According to r²SCAN, K3O6PrTb2 (C2/m, no. 12) has a nearest neighbours (Tb–O) of 2.33 Å, a nearest neighbours (Pr–O) of 2.42 Å and a nearest neighbours (K–O) of 2.75 Å. According to r²SCAN+U, BaF9Mn2Tl3 (P-3m1, no. 164) has a nearest neighbours (Mn–F) of 2.05 Å, a nearest neighbours (Ba–F) of 2.56 Å and a nearest neighbours (Tl–F) of 2.76 Å. At the r²SCAN+rVV10 level, Br4NpO (I4/m, no. 87) shows a nearest neighbours (Np–O) of 2.03 Å and a nearest neighbours (Np–Br) of 2.62 Å. At the r²SCAN level, Au3In2Bi (Cmcm) shows a nearest neighbours (Au–Au) of 2.80 Å, a nearest neighbours (Au–In) of 2.83 Å and a nearest neighbours (Au–Bi) of 2.92 Å. According to r²SCAN, Cu3Ni5 (Cmmm, no. 65) has a nearest neighbours (Ni–Ni) of 2.45 Å, a nearest neighbours (Cu–Cu) of 2.47 Å and a nearest neighbours (Ni–Cu) of 2.47 Å. At the r²SCAN level, MgSn6Sr2 (P-3m1, no. 164) shows a nearest neighbours (Mg–Sn) of 3.02 Å and a nearest neighbours (Sr–Sn) of 3.57 Å. According to r²SCAN, AlFe2Si (P4/mmm, no. 123) has a nearest neighbours (Fe–Si) of 2.36 Å and a nearest neighbours (Fe–Al) of 2.46 Å. According to r²SCAN+rVV10, C14H18Cl2N2Pd (P-1, no. 2) has a nearest neighbours (H–C) of 1.08 Å, a nearest neighbours (N–C) of 1.34 Å, a nearest neighbours (N–Pd) of 2.02 Å and a nearest neighbours (Pd–Cl) of 2.32 Å.